DFT results

m-hafnium oxide, F_O–Sn_Hf pair by HSE06 hybrid DFT (remark: shallow levels aren't counted) -> highest stable charge 1 e, lowest stable charge -1 e